Computed values

tetragonal YPd<sub>3</sub> (space group I4/mmm, No. 139)
functional: DFT-r2SCAN
Y 4d electron count per atom (filled states): 1.9
occupied Y 4d band center relative to the Fermi level: -2.96 eV
Pd 4d electron count per atom (filled states): 9.3
occupied Pd 4d band center relative to the Fermi level: -2.77 eV

Nb3NiAl3Ge2 (space group P-62m)
functional: DFT-r2SCAN
Nb 4d electron count per atom (filled states): 4.5
occupied Nb 4d band center relative to the Fermi level: -2.60 eV
Ni 3d electron count per atom (filled states): 8.9
occupied Ni 3d band center relative to the Fermi level: -2.85 eV
Al 3p electron count per atom (filled states): 2.2
occupied Al 3p band center relative to the Fermi level: -4.46 eV

AuNb2Te4 (space group C2/m)
functional: r2SCAN+rVV10
Au 5d electron count per atom (filled states): 9.7
occupied Au 5d band center relative to the Fermi level: -4.42 eV
Nb 4d electron count per atom (filled states): 4.4
occupied Nb 4d band center relative to the Fermi level: -2.24 eV
Te 5s electron count per atom (filled states): 1.8
occupied Te 5s band center relative to the Fermi level: -11.72 eV

rhombohedral Li<sub>8</sub>ThO<sub>6</sub> (space group R-3, No. 148)
functional: DFT-r2SCAN
Th 6d electron count per atom (filled states): 1.6
band center ε_6d − E<sub>VBM</sub> of occupied Th states: -2.31 eV
Th 5f electron count per atom (filled states): 0.7
band center ε_5f − E<sub>VBM</sub> of occupied Th states: -1.07 eV
O 2p electron count per atom (filled states): 5.2
band center ε_2p − E<sub>VBM</sub> of occupied O states: -1.38 eV

cubic Cs<sub>2</sub>InCrF<sub>6</sub> (space group Fm-3m, No. 225)
functional: r2SCAN+U
Cr 3d electron count per atom (filled states): 3.9
band center ε_3d − E<sub>VBM</sub> of occupied Cr states: -2.28 eV
F 2p electron count per atom (filled states): 5.7
band center ε_2p − E<sub>VBM</sub> of occupied F states: -3.85 eV

Ta8Mo (space group I4/mmm)
functional: DFT-r2SCAN
Ta 5d electron count per atom (filled states): 4.0
occupied Ta 5d band center relative to the Fermi level: -1.77 eV
Mo 4d electron count per atom (filled states): 5.3
occupied Mo 4d band center relative to the Fermi level: -1.92 eV

tetragonal TaPd<sub>12</sub>Au<sub>3</sub> (space group P4/mmm, No. 123)
functional: DFT-r2SCAN
Ta 5d electron count per atom (filled states): 3.6
occupied Ta 5d band center relative to the Fermi level: -3.49 eV
Pd 4d electron count per atom (filled states): 9.3
occupied Pd 4d band center relative to the Fermi level: -2.57 eV
Au 5d electron count per atom (filled states): 9.7
occupied Au 5d band center relative to the Fermi level: -3.97 eV

rhombohedral Fe<sub>3</sub>Cr<sub>2</sub>P<sub>6</sub>TeO<sub>24</sub> (space group R3, No. 146)
functional: r2SCAN+U
Fe 3d electron count per atom (filled states): 5.8
band center ε_3d − E<sub>VBM</sub> of occupied Fe states: -6.17 eV
Cr 3d electron count per atom (filled states): 4.0
band center ε_3d − E<sub>VBM</sub> of occupied Cr states: -4.34 eV
P 3p electron count per atom (filled states): 1.0
band center ε_3p − E<sub>VBM</sub> of occupied P states: -7.13 eV

rhombohedral Hf<sub>2</sub>CrAl<sub>3</sub> (space group R-3m, No. 166)
functional: DFT-r2SCAN
Hf 5d electron count per atom (filled states): 3.1
occupied Hf 5d band center relative to the Fermi level: -2.12 eV
Cr 3d electron count per atom (filled states): 5.1
occupied Cr 3d band center relative to the Fermi level: -2.42 eV
Al 3p electron count per atom (filled states): 2.4
occupied Al 3p band center relative to the Fermi level: -3.67 eV

NaB13C2 (space group Imma)
functional: DFT-r2SCAN
B 2p electron count per atom (filled states): 2.3
C 2p electron count per atom (filled states): 3.5
band center ε_2p − E<sub>VBM</sub> of occupied C states: -4.43 eV

orthorhombic TlCu<sub>2</sub>NbS<sub>4</sub> (space group Ama2, No. 40)
functional: DFT-r2SCAN
Tl 6s electron count per atom (filled states): 2.0
band center ε_6s − E<sub>VBM</sub> of occupied Tl states: -4.84 eV
Tl 6p electron count per atom (filled states): 0.7
Cu 3d electron count per atom (filled states): 9.6
band center ε_3d − E<sub>VBM</sub> of occupied Cu states: -2.21 eV
Nb 4d electron count per atom (filled states): 4.1

tetragonal Rb<sub>2</sub>MnF<sub>5</sub> (space group P4/mmm, No. 123)
functional: r2SCAN+U
Rb 4p electron count per atom (filled states): 6.0
band center ε_4p − E<sub>VBM</sub> of occupied Rb states: -9.15 eV
Mn 3d electron count per atom (filled states): 4.8
band center ε_3d − E<sub>VBM</sub> of occupied Mn states: -3.51 eV
F 2p electron count per atom (filled states): 5.7
band center ε_2p − E<sub>VBM</sub> of occupied F states: -3.52 eV

monoclinic IrAu<sub>3</sub>Zn<sub>6</sub> (space group P2<sub>1</sub>/m, No. 11)
functional: DFT-r2SCAN
Ir 5d electron count per atom (filled states): 8.6
occupied Ir 5d band center relative to the Fermi level: -2.61 eV
Au 5d electron count per atom (filled states): 9.8
occupied Au 5d band center relative to the Fermi level: -5.19 eV
Zn 3d electron count per atom (filled states): 10
occupied Zn 3d band center relative to the Fermi level: -7.77 eV

monoclinic Zr<sub>4</sub>NiSi<sub>4</sub> (space group C2/m, No. 12)
functional: DFT-r2SCAN
Zr 4d electron count per atom (filled states): 3.2
occupied Zr 4d band center relative to the Fermi level: -2.19 eV
Ni 3d electron count per atom (filled states): 8.8
occupied Ni 3d band center relative to the Fermi level: -2.43 eV
Si 3p electron count per atom (filled states): 2.9
occupied Si 3p band center relative to the Fermi level: -3.65 eV

orthorhombic Sc<sub>2</sub>Sn<sub>3</sub> (space group Fdd2, No. 43)
functional: DFT-r2SCAN
Sc 3d electron count per atom (filled states): 1.9
occupied Sc 3d band center relative to the Fermi level: -1.79 eV
Sn 5s electron count per atom (filled states): 1.5
occupied Sn 5s band center relative to the Fermi level: -7.41 eV
Sn 5p electron count per atom (filled states): 2.8
occupied Sn 5p band center relative to the Fermi level: -3.06 eV

triclinic NpI<sub>5</sub> (space group P-1, No. 2)
functional: r2SCAN+rVV10
Np 6d electron count per atom (filled states): 2.4
Np 5f electron count per atom (filled states): 4.0
band center ε_5f − E<sub>VBM</sub> of occupied Np states: -1.13 eV
I 5p electron count per atom (filled states): 5.1
band center ε_5p − E<sub>VBM</sub> of occupied I states: -1.72 eV

cubic ScPuF<sub>6</sub> (space group Fm-3m, No. 225)
functional: r2SCAN+U
F 2p electron count per atom (filled states): 5.5
band center ε_2p − E<sub>VBM</sub> of occupied F states: -5.29 eV

monoclinic LiCe(CN<sub>2</sub>)<sub>2</sub> (space group P2<sub>1</sub>/m, No. 11)
functional: DFT-r2SCAN
N 2p electron count per atom (filled states): 3.9
band center ε_2p − E<sub>VBM</sub> of occupied N states: -4.95 eV

monoclinic Cu<sub>2</sub>AsF<sub>6</sub> (space group C2/c, No. 15)
functional: r2SCAN+U+rVV10
Cu 3d electron count per atom (filled states): 9.5
occupied Cu 3d band center relative to the Fermi level: -2.98 eV
As 4s electron count per atom (filled states): 1.5
occupied As 4s band center relative to the Fermi level: -9.16 eV
As 4p electron count per atom (filled states): 1.4
occupied As 4p band center relative to the Fermi level: -7.04 eV

hexagonal CuAgZn<sub>6</sub> (space group P-6m2, No. 187)
functional: DFT-r2SCAN
Cu 3d electron count per atom (filled states): 9.8
occupied Cu 3d band center relative to the Fermi level: -3.36 eV
Ag 4d electron count per atom (filled states): 9.8
occupied Ag 4d band center relative to the Fermi level: -5.82 eV
Zn 3d electron count per atom (filled states): 10
occupied Zn 3d band center relative to the Fermi level: -7.91 eV

K4NdAc3S8 (space group R-3m)
functional: r2SCAN+rVV10
K 3p electron count per atom (filled states): 6.0
band center ε_3p − E<sub>VBM</sub> of occupied K states: -12.35 eV
Nd 5d electron count per atom (filled states): 1.7
Ac 6d electron count per atom (filled states): 1.8
Ac 5f electron count per atom (filled states): 0.5
band center ε_5f − E<sub>VBM</sub> of occupied Ac states: -1.62 eV

orthorhombic HfRhPdCu (space group Pmmm, No. 47)
functional: DFT-r2SCAN
Cu 3d electron count per atom (filled states): 9.7
occupied Cu 3d band center relative to the Fermi level: -3.62 eV

C16H12Br2N4O2 (space group P-1)
functional: r2SCAN+rVV10
C 2p electron count per atom (filled states): 2.7
band center ε_2p − E<sub>VBM</sub> of occupied C states: -5.62 eV
H 1s electron count per atom (filled states): 0.6
band center ε_1s − E<sub>VBM</sub> of occupied H states: -6.78 eV
O 2p electron count per atom (filled states): 4.7
band center ε_2p − E<sub>VBM</sub> of occupied O states: -4.95 eV

hexagonal LaNi<sub>3</sub>In<sub>2</sub> (space group P-62m, No. 189)
functional: DFT-r2SCAN
La 5d electron count per atom (filled states): 2.3
occupied La 5d band center relative to the Fermi level: -2.57 eV
La 4f electron count per atom (filled states): 0.2
occupied La 4f band center relative to the Fermi level: -1.71 eV
Ni 3d electron count per atom (filled states): 8.9
occupied Ni 3d band center relative to the Fermi level: -1.74 eV